With GGA-PBEsol, we obtain for Ti2TaMoSi4 [Pmm2] a D(E) averaged from about 0.2 eV below to about 0.2 eV above EF of 0.424 states/eV per atom. Calculations on Pt2Pd3RuSi3 [Pm] (-2.25% [100] uniaxial strain, lateral dimensions fixed) with revTPSS yield a D(E) averaged from about 0.2 eV below to about 0.2 eV above EF of 0.397 states/eV per atom. Calculations on CrMnAs2 [Pnnm] with GGA-PBEsol yield a D(E) averaged from about 0.2 eV below to about 0.2 eV above EF of 0.637 states/eV per atom, a spin polarization P close to the Fermi level of -4.33 % and a largest single-site spin moment (m_max) of 2.485 μ_B. With rev-vdW-DF2, we obtain for GeSiCSn [R3m] a D(E) averaged from about 0.2 eV below to about 0.2 eV above EF of 0.373 states/eV per atom and a Fermi velocity averaged over the Fermi surface of 8.405 10⁵ m/s. Calculations on Si4C3Ge [Pm] (under biaxial strain of +2% in the (001) plane) with RPBE yield a D(E) averaged from about 0.2 eV below to about 0.2 eV above EF of 0.117 states/eV per atom. With revPBE, we obtain for InGaNAs [R3m] a D(E) averaged from about 0.2 eV below to about 0.2 eV above EF of 0.278 states/eV per atom. With GGA-PBE, we obtain for ScTaMo2 [P2/m] ((001) biaxial strain, ε∥ = +2%, ε⊥ = 0) a D(E) averaged from about 0.2 eV below to about 0.2 eV above EF of 1.032 states/eV per atom, a Fermi velocity averaged over the Fermi surface of 3.895 10⁵ m/s, an E_strained − E_unstrained of 15.89 meV/atom and an average in-plane normal stress (+ tensile, − compressive) of 7.155 GPa. Calculations on B27 titanium monosilicide ([001] axis strained uniaxially by +1%) with r²SCAN yield a D(E) averaged from about 0.2 eV below to about 0.2 eV above EF of 0.284 states/eV per atom, an E_strained − E_unstrained of 1.353 meV/atom and a σ (uniaxial, tension positive) of 2.839 GPa.